First-principles data

Compound, Symmetry, Method, Remark, Energy of mixing from BaO4Br2 and BaO4I2 in the Ccce structure [meV/atom]
BaO4IBr, Aea2, SevenNet-l3i5 (machine-learned potential), doubtful: the cell and its end members may not have kept one structure, -5.540